DFT results

compound & system & functional & remark & shortest bond from adsorbate F to surface Ta [Å] & shortest bond from adsorbate Ta to surface N [Å] & largest change in Ta-F bond length on adsorption [Å] \\
\hline
TaF$_{5}$/c-TaN(100), clean surface, distorted & 0.65 intact molecules per nm² & r2SCAN+rVV10 & distant slab atoms move, so it may depend on the cell's size; the thin slab distorts; the surface is metastable, as it has a lower form & 2.14 & 2.10 & 0.216 \\